Simulation summary

Calculations on Ta3Co on amorphous ZrO2 with r2SCAN (remark: a learned potential made the glass) yield an electrode work function (WF) after interface cleavage of 4.076 eV and an ideal work of separation with unrelaxed surfaces of 3.924 J/m².

Calculations on crystalline CrMo on amorphous Al2O3 with 2 O/nm² between them with r2SCAN (remark: a learned potential made the glass) yield an electrode work function (WF) after interface cleavage of 4.759 eV and an ideal work of separation with unrelaxed surfaces of 1.952 J/m².

Calculations on a crystalline Ti3NbC4/a-ZrO2 gate stack with r2SCAN (remark: a learned potential made the glass) yield an electrode work function (WF) after interface cleavage of 3.856 eV and an ideal work of separation with unrelaxed surfaces of 1.586 J/m².

With r2SCAN, we obtain for crystalline Mo3NbN4 on amorphous HfSiO4 (remark: a learned potential made the glass) an electrode work function (WF) after interface cleavage of 3.467 eV and an ideal work of separation with unrelaxed surfaces of 1.168 J/m².